Computed values

Bi2Sb2S3Te3 (space group C2/m, No. 12); optB88-vdW; calculated direct gap Eg,dir 0.249 eV
indium disilicate (space group C2/m, No. 12); PBEsol (remark: doubtful: it includes the strain energy of another functional's geometry); heat of formation -2.27 eV/atom
titanium orthosilicate (space group F-43m, No. 216), substitutional Ga impurity at the Ti site (Ga_{Ti}), 1 in 4; PBEsol; a-axis length 7.898 angstrom; mean dopant-site bond length (CN = 4) 1.803 angstrom; relative change in volume per atom -0.140 %
B2 CuPd, (110) face, 8.5 Å film; r2SCAN (remark: doubtful); DOS within ~0.2 eV of EF 0.629 states/eV per atom